{"compound": "Te2W", "system": "2D sheet, strained +0.8% along both in-plane axes", "method": "PBEsol", "ionisation energy [eV]": 4.78}
{"compound": "BiSbSeTe2", "system": "2D sheet, strained +2% along both in-plane axes", "method": "r²SCAN+D3(BJ)", "remark": "doubtful", "ionisation energy [eV]": 5.40}
{"compound": "In4TeSeS2", "system": "sheet, -1% uniaxial strain in its plane, at right angles to a shortest lattice vector", "method": "PBEsol", "remark": "doubtful", "ionisation energy [eV]": 5.86}
{"compound": "Sb2Te3", "system": "2D sheet", "method": "r2SCAN", "ionisation energy [eV]": 5.11}